With r2SCAN, we obtain for B2 ZnRh a volume of 13.3 Å³ per atom. Calculations on Th2CuAgN2Te2 (#115) with r2SCAN yield a volume of 21.3 Å³ per atom. Calculations on hexagonal barium zirconium selenide with r²SCAN+rVV10 yield a calculated bandgap of 0.00 eV. Calculations on ZnCu2O4 (#13) with r2SCAN yield a heat of formation of -0.81 eV per atom. With r2SCAN, we obtain for CrCl (#139) a volume of 20.0 Å³ per atom. Calculations on BiFeO3 (bismuth ferrite) (#198) with r²SCAN+U yield a magnetisation with non-collinear order allowed of 0.00 T and a net magnetic moment per magnetic atom with unconstrained spin directions of 0.00 Bohr magnetons. With r2SCAN, we obtain for Pd3S4 (#227) a shear modulus μ of 28 GPa and a Young's modulus of 79 GPa. With r²SCAN+rVV10, we obtain for Al8Pd2NiCoFe4 (#156) (remark: the magnetic order is undecided) a site magnetic moment (max.) of 2.73 Bohr magnetons, a spontaneous magnetization of 0.54 T, an absolute value of the spin polarization at EF of 27 % and a lowest energy among non-FM spin configurations, referenced to FM of 2 meV per magnetic atom. Calculations on Ba2V3PF24 (#148) with HSE06 yield a volume of 35.9 Å³ per atom. With PBEsol, we obtain for TiVMn3Sn (P3m1) a D_calc of 8.10 g/cc, an energy relative to competing phases of 93 meV/atom and a DOS at the Fermi level of 0.43 per eV per atom. Calculations on Cu24Fe2O15 (C2) with r²SCAN+U yield a shear modulus μ of 10 GPa and a Young's modulus of 28 GPa. With r²SCAN+rVV10, we obtain for Pt2Se (P-4m2) a heat of formation of -0.17 eV per atom. With r2SCAN, we obtain for Be2MgH6 (#4) a volume of 8.6 Å³ per atom. Calculations on Sn2RuSc (#71) with r2SCAN yield a heat of formation of -0.45 eV per atom. With a test of r²SCAN+U's magnetic order (no splitting calculated), we obtain for Cu4GeO6 (C222) (remark: not an altermagnet) a HSE06 mean altermagnetic band splitting of 0.000 eV. With r²SCAN+rVV10, we obtain for TcCCl7 (C2/m) a volume of 23.6 Å³ per atom. Calculations on Pt8CrO32S7 (#81) (start: HSE06) with GW (G₀W₀@HSE06) yield a calculated bandgap of 2.50 eV. With r²SCAN+U, we obtain for Cu2FeF6 (C2/c) a net magnetic moment μ of 0.11 μ_B/atom. With r²SCAN+U, we obtain for NiCu2O2 (#15) a D_calc of 5.77 g/cc and an energy relative to competing phases of 168 meV/atom. With r2SCAN, we obtain for Au2InSn2Si3 (Pmma) a net magnetic moment μ of 0.00 μ_B/atom. Calculations on the (130) surface of NaCr4N4 (I4/m) with r2SCAN yield a specific surface energy of 1.15 J/m². With r2SCAN, we obtain for Al4GeC2 (#63) a heat of formation of -0.03 eV per atom. Calculations on Mn5Zn3O8 (#166) with r²SCAN+U yield a magnetisation with non-collinear order allowed of 0.00 T and a net magnetic moment per magnetic atom with unconstrained spin directions of 0.00 Bohr magnetons. Calculations on Al3LaTe6 (#15) (compare: mixture) with BEEF-vdW against the same mixture relaxed again yield a BEEF-vdW energy relative to the mixture of competing phases of 15 meV/atom.